compound & symmetry & case & method & remark & result \\
\hline
6H-Ba$_{3}$ZnSb$_{2}$O$_{9}$ & - & - & the study of doping limits (r2SCAN, against HSE06's band edges) & - & n-type doping limit below the conduction band minimum 0.36 eV; p-type doping limit above the VBM 1.43 eV \\
Ta$_{3}$AlC$_{2}$ MAX phase & - & interstitial hydrogen atom (H$_\text{i}$) & DFT-r2SCAN & - & binding energy for single-H insertion -0.51 eV; relaxation volume of one H interstitial 1.3 Å³; H-induced change in net cell magnetic moment (one atom added) 0.00 μB \\
Co$_{4}$Ni$_{3}$ & No. 139 & - & DFT-r2SCAN & - & cell volume per atom 10.7 A^3/atom \\
Sc$_{6}$S$_{5}$ & No. 12 & - & DFT-r2SCAN & - & ΔH$_{f}$ -1.93 eV per atom \\
V3Mo3Ge2 & R32 & (10-11) surface & PET-MAD, on structures that it relaxed and DFT didn't & on (10−11), O next to V, H to Mo and V & dissociative adsorption energy of H$_{2}$O with fragments on neighboring sites, relaxed and evaluated with a machine-learned potential -2.18 eV \\
(10-12)-oriented HfNb$_{2}$C$_{3}$ surface & No. 164 & - & RPBE & - & O adsorption energy (RPBE) 0.198 eV \\
(0001)-oriented BaAl$_{2}$Sb$_{2}$O$_{7}$ surface & No. 155 & - & r2SCAN+rVV10 & - & E$_{vac}$ − E$_{VBM}$ 4.84 eV \\
Ti$_{6}$GaGe & No. 187 & - & DFT-r2SCAN & - & magnetization M 0.00 μB per atom \\
Sn$_{3}$WO$_{6}$ & No. 15 & interstitial nickel atom (Ni$_\text{i}$) & r2SCAN+rVV10, against HSE06's band edges & - & donor energy level below the bottom of the conduction band 1.24 eV; ionization energy of the deepest defect level, measured from the nearer band edge 1.24 eV \\
Rb3Y(BO3)2 & P-3m1 & - & DFT-r2SCAN & - & ΔH$_{f}$ -2.65 eV per atom \\
ordered BaHf$_{0.1875}$Zr$_{0.0625}$Ti$_{0.75}$O$_{3}$ & No. 107 & - & HSEsol & - & magnetization M 0.00 μB per atom \\
In$_{5}$SnSb$_{3}$Te & No. 1 & neutral indium monovacancy (V$_\text{In}$) & r2SCAN+rVV10 & - & change in net magnetic moment per vacancy 0.00 μB \\
PbBi2Se4 & R-3m & - & r2SCAN+rVV10 & - & energy cost of exfoliation per unit area (ΔE$_{exf}$) 18.6 meV/Å^2; exfoliation energy without dispersion correction 3.96 meV/Å^2 \\
GeV$_{4}$Se$_{8}$ & No. 119 & - & r2SCANh & - & computed band-gap energy 0.31 eV \\
Ba$_{2}$Ce$_{2}$O$_{5}$ & No. 55 & - & DFT-r2SCAN & - & ΔH$_{f}$ -3.23 eV per atom \\
KLuZnSe$_{3}$ & No. 63 & - & r2SCAN+U, at the ground state's structure & - & estimated energy of the trivalent cerium 5d state below the bottom of the conduction band 0.33 eV \\
(11-20)-oriented ordered HgSe$_{0.2}$S$_{0.8}$ surface & No. 160 & - & r2SCAN+rVV10 & - & surface energy σ 0.35 J/m^2 \\
InAl3N4 & Cm & - & DFT-r2SCAN & - & cell volume per atom 11.6 A^3/atom \\
(112)-oriented Ca$_{5}$Ge$_{3}$ surface & No. 140 & - & DFT-r2SCAN & - & r2SCAN molecular adsorption energy of H$_{2}$ -0.13 eV \\
Tb$_{16}$WP$_{15}$ & No. 229 & - & DFT-PBEsol & - & K$_{0}$ 91 GPa \\
RhAlSi & P21/m & (010) surface & DFT-r2SCAN & - & surface energy σ 1.34 J/m^2 \\
Pb$_{2}$Bi$_{2}$Po$_{2}$S$_{3}$ & No. 164 & - & DFT-HSE06 & - & computed minimum direct band gap 0.62 eV; computed E$_{gap}$ with SO coupling 0.00 eV \\
HfZrO4 & P21/c & interstitial O & DFT-r2SCAN & - & binding energy for single-O insertion -1.33 eV; relaxation volume of one O interstitial 2.4 Å³; O-induced change in net cell magnetic moment (one atom added) 0.00 μB \\
cubic perovskite BaMoO3 & Pm-3m & - & r2SCAN+rVV10 & - & K$_{0}$ 190 GPa \\